DFT results

galena (PbS) (Fm-3m), (110) surface, 12.7 Å film / DFT-LDA / ionization potential 4.88 eV; vs measured: PbS (Fm-3m): ionisation energy = 5 eV (photoemission threshold)